[a collision-limit estimate on ωB97M(2)//PBE0-D3(BJ)] gas-phase reaction RhCp(C2Me2)(CO) → RhCp(C2Me2) + CO, C2Me2: 2-butyne (remark: not checked against measurements): log10 of the upper-bound first-order rate constant (s⁻¹) in the high-pressure limit at 200 °C = 4.5, log10 of the upper-bound first-order rate constant (s⁻¹) in the high-pressure limit at 300 °C = 6.7, log10 of the upper-bound first-order rate constant (s⁻¹) in the high-pressure limit at 400 °C = 8.3
[a collision-limit estimate on ωB97M(2)//PBE0-D3(BJ)] gas-phase reaction [Y(NHtBu)3]2 → 2 Y(NHtBu)3 (remark: not checked against measurements): log10 of the upper-bound first-order rate constant (s⁻¹) in the high-pressure limit at 200 °C = -8.4, log10 of the upper-bound first-order rate constant (s⁻¹) in the high-pressure limit at 300 °C = -3.4, log10 of the upper-bound first-order rate constant (s⁻¹) in the high-pressure limit at 400 °C = 0.0
[a collision-limit estimate on CCSD(T)//PBE0-D3(BJ)] gas-phase reaction Zn(acac)2 → Zn(acac) + acac, acac: acetylacetonato (remark: not checked against measurements): log10 of the upper-bound first-order rate constant (s⁻¹) in the high-pressure limit at 200 °C = -26.5, log10 of the upper-bound first-order rate constant (s⁻¹) in the high-pressure limit at 300 °C = -18.2, log10 of the upper-bound first-order rate constant (s⁻¹) in the high-pressure limit at 400 °C = -12.3
[a collision-limit estimate on ωB97M-V//PBE0-D3(BJ)] gas-phase reaction Cu(hfac)2(OH2) → Cu(hfac)2 + H2O, hfac: hexafluoroacetylacetonato (remark: not checked against measurements): log10 of the upper-bound first-order rate constant (s⁻¹) in the high-pressure limit at 200 °C = 11.8, log10 of the upper-bound first-order rate constant (s⁻¹) in the high-pressure limit at 300 °C = 12.5, log10 of the upper-bound first-order rate constant (s⁻¹) in the high-pressure limit at 400 °C = 13.0
[a collision-limit estimate on ωB97M(2)//PBE0-D3(BJ)] gas-phase reaction GeH3(CF3) → GeH2(CF3) + H (remark: not checked against measurements): log10 of the upper-bound first-order rate constant (s⁻¹) in the high-pressure limit at 200 °C = -22.4, log10 of the upper-bound first-order rate constant (s⁻¹) in the high-pressure limit at 300 °C = -15.5, log10 of the upper-bound first-order rate constant (s⁻¹) in the high-pressure limit at 400 °C = -10.6
[a collision-limit estimate on ωB97M(2)//PBE0-D3(BJ)] gas-phase reaction LaCp2(NMe2) → LaCp2 + NMe2 (remark: not checked against measurements): log10 of the upper-bound first-order rate constant (s⁻¹) in the high-pressure limit at 200 °C = -18.7, log10 of the upper-bound first-order rate constant (s⁻¹) in the high-pressure limit at 300 °C = -12.1, log10 of the upper-bound first-order rate constant (s⁻¹) in the high-pressure limit at 400 °C = -7.6
[a collision-limit estimate on ωB97M(2)//PBE0-D3(BJ)] gas-phase reaction SOCl2 → SOCl + Cl (remark: not checked against measurements): log10 of the upper-bound first-order rate constant (s⁻¹) in the high-pressure limit at 200 °C = -6.2, log10 of the upper-bound first-order rate constant (s⁻¹) in the high-pressure limit at 300 °C = -2.2, log10 of the upper-bound first-order rate constant (s⁻¹) in the high-pressure limit at 400 °C = 0.6
[a collision-limit estimate on CCSD(T)//PBE0-D3(BJ)] gas-phase reaction Te(NiPr2)2 → Te(NiPr2) + NiPr2 (remark: not checked against measurements): log10 of the upper-bound first-order rate constant (s⁻¹) in the high-pressure limit at 200 °C = 2.2, log10 of the upper-bound first-order rate constant (s⁻¹) in the high-pressure limit at 300 °C = 5.5, log10 of the upper-bound first-order rate constant (s⁻¹) in the high-pressure limit at 400 °C = 7.7
[a collision-limit estimate on ωB97M-V//PBE0-D3(BJ)] gas-phase reaction AsH2Ph → AsH2 + Ph (remark: not checked against measurements): log10 of the upper-bound first-order rate constant (s⁻¹) in the high-pressure limit at 200 °C = -15.3, log10 of the upper-bound first-order rate constant (s⁻¹) in the high-pressure limit at 300 °C = -9.4, log10 of the upper-bound first-order rate constant (s⁻¹) in the high-pressure limit at 400 °C = -5.3
[a collision-limit estimate on CCSD(T)//PBE0-D3(BJ)] gas-phase reaction BCl2(Me-amd) → BCl2 + Me-amd, Me-amd: N,N'-dimethylacetamidinato (remark: not checked against measurements; the program warned about an electronic state): log10 of the upper-bound first-order rate constant (s⁻¹) in the high-pressure limit at 200 °C = -39.2, log10 of the upper-bound first-order rate constant (s⁻¹) in the high-pressure limit at 300 °C = -28.9, log10 of the upper-bound first-order rate constant (s⁻¹) in the high-pressure limit at 400 °C = -21.7
[a collision-limit estimate on PBE0-D3(BJ)] gas-phase reaction MgCp(NEtMe) → MgCp + NEtMe (remark: not checked against measurements): log10 of the upper-bound first-order rate constant (s⁻¹) in the high-pressure limit at 200 °C = -11.4, log10 of the upper-bound first-order rate constant (s⁻¹) in the high-pressure limit at 300 °C = -6.2, log10 of the upper-bound first-order rate constant (s⁻¹) in the high-pressure limit at 400 °C = -2.6
[a collision-limit estimate on CCSD(T)//PBE0-D3(BJ)] gas-phase reaction La(OSiMe3)3 → La(OSiMe3)2 + OSiMe3 (remark: not checked against measurements): log10 of the upper-bound first-order rate constant (s⁻¹) in the high-pressure limit at 200 °C = -38.7, log10 of the upper-bound first-order rate constant (s⁻¹) in the high-pressure limit at 300 °C = -28.3, log10 of the upper-bound first-order rate constant (s⁻¹) in the high-pressure limit at 400 °C = -21.1
[a collision-limit estimate on ωB97M(2)//PBE0-D3(BJ)] gas-phase reaction PH2(NCO) → PH2 + NCO (remark: not checked against measurements): log10 of the upper-bound first-order rate constant (s⁻¹) in the high-pressure limit at 200 °C = -21.3, log10 of the upper-bound first-order rate constant (s⁻¹) in the high-pressure limit at 300 °C = -14.5, log10 of the upper-bound first-order rate constant (s⁻¹) in the high-pressure limit at 400 °C = -9.6
[a collision-limit estimate on ωB97M-V//PBE0-D3(BJ)] gas-phase reaction W(O)Me4 → W(O)Me3 + Me (remark: not checked against measurements): log10 of the upper-bound first-order rate constant (s⁻¹) in the high-pressure limit at 200 °C = -1.2, log10 of the upper-bound first-order rate constant (s⁻¹) in the high-pressure limit at 300 °C = 2.4, log10 of the upper-bound first-order rate constant (s⁻¹) in the high-pressure limit at 400 °C = 4.9
[a collision-limit estimate on ωB97M(2)//PBE0-D3(BJ)] gas-phase reaction Si(NEtMe)(OMe)3 → Si(NEtMe)(OMe)2 + OMe (remark: not checked against measurements): log10 of the upper-bound first-order rate constant (s⁻¹) in the high-pressure limit at 200 °C = -37.1, log10 of the upper-bound first-order rate constant (s⁻¹) in the high-pressure limit at 300 °C = -27.2, log10 of the upper-bound first-order rate constant (s⁻¹) in the high-pressure limit at 400 °C = -20.3
[a collision-limit estimate on ωB97M(2)//PBE0-D3(BJ)] gas-phase reaction Ni(CO)3(NH3) → Ni(CO)2(NH3) + CO (remark: not checked against measurements): log10 of the upper-bound first-order rate constant (s⁻¹) in the high-pressure limit at 200 °C = 3.3, log10 of the upper-bound first-order rate constant (s⁻¹) in the high-pressure limit at 300 °C = 5.9, log10 of the upper-bound first-order rate constant (s⁻¹) in the high-pressure limit at 400 °C = 7.8
[a collision-limit estimate on r2SCAN-D4//PBE0-D3(BJ)] gas-phase reaction WCl3(NMe2)3 → WCl3(NMe2)2 + NMe2 (remark: not checked against measurements): log10 of the upper-bound first-order rate constant (s⁻¹) in the high-pressure limit at 200 °C = -2.1, log10 of the upper-bound first-order rate constant (s⁻¹) in the high-pressure limit at 300 °C = 1.8, log10 of the upper-bound first-order rate constant (s⁻¹) in the high-pressure limit at 400 °C = 4.6
[a collision-limit estimate on PBE0-D3(BJ)] the gas-phase reaction Ti(C5Me5)(OiPr)3 → Ti(C5Me5)(OiPr)2 + OiPr (remark: not checked against measurements): log10 of the upper-bound first-order rate constant (s⁻¹) in the high-pressure limit at 200 °C = -18.1, log10 of the upper-bound first-order rate constant (s⁻¹) in the high-pressure limit at 300 °C = -11.2, log10 of the upper-bound first-order rate constant (s⁻¹) in the high-pressure limit at 400 °C = -6.4
[a collision-limit estimate on r2SCAN-D4//PBE0-D3(BJ)] the gas-phase reaction Sb(CF3)Cl2 → SbCl2 + CF3 (remark: not checked against measurements): log10 of the upper-bound first-order rate constant (s⁻¹) in the high-pressure limit at 200 °C = -3.3, log10 of the upper-bound first-order rate constant (s⁻¹) in the high-pressure limit at 300 °C = 0.6, log10 of the upper-bound first-order rate constant (s⁻¹) in the high-pressure limit at 400 °C = 3.3
[a collision-limit estimate on ωB97M-V//PBE0-D3(BJ)] gas-phase reaction Ti(MeCp)Me3 → Ti(MeCp)Me2 + Me (remark: not checked against measurements): log10 of the upper-bound first-order rate constant (s⁻¹) in the high-pressure limit at 200 °C = -6.1, log10 of the upper-bound first-order rate constant (s⁻¹) in the high-pressure limit at 300 °C = -1.8, log10 of the upper-bound first-order rate constant (s⁻¹) in the high-pressure limit at 400 °C = 1.2
[a collision-limit estimate on ωB97M-V//PBE0-D3(BJ)] the gas-phase reaction Zr(OMe)3(OEt) → Zr(OMe)3 + OEt (remark: not checked against measurements): log10 of the upper-bound first-order rate constant (s⁻¹) in the high-pressure limit at 200 °C = -31.4, log10 of the upper-bound first-order rate constant (s⁻¹) in the high-pressure limit at 300 °C = -22.3, log10 of the upper-bound first-order rate constant (s⁻¹) in the high-pressure limit at 400 °C = -15.9
[a collision-limit estimate on r2SCAN-D4//PBE0-D3(BJ)] the gas-phase reaction [AlEt3]2 → 2 AlEt3 (remark: not checked against measurements): log10 of the upper-bound first-order rate constant (s⁻¹) in the high-pressure limit at 200 °C = 9.5, log10 of the upper-bound first-order rate constant (s⁻¹) in the high-pressure limit at 300 °C = 11.3, log10 of the upper-bound first-order rate constant (s⁻¹) in the high-pressure limit at 400 °C = 12.5
[a collision-limit estimate on PBE0-D3(BJ)] gas-phase reaction [La(NCO)3]2 → 2 La(NCO)3 (remark: not checked against measurements; the dimer is a loose pair): log10 of the upper-bound first-order rate constant (s⁻¹) in the high-pressure limit at 200 °C = -5.8, log10 of the upper-bound first-order rate constant (s⁻¹) in the high-pressure limit at 300 °C = -1.2, log10 of the upper-bound first-order rate constant (s⁻¹) in the high-pressure limit at 400 °C = 2.0
[a collision-limit estimate on PBE0-D3(BJ)] gas-phase reaction SiH3(NHtBu) → SiH3 + NHtBu (remark: not checked against measurements): log10 of the upper-bound first-order rate constant (s⁻¹) in the high-pressure limit at 200 °C = -23.5, log10 of the upper-bound first-order rate constant (s⁻¹) in the high-pressure limit at 300 °C = -16.1, log10 of the upper-bound first-order rate constant (s⁻¹) in the high-pressure limit at 400 °C = -10.9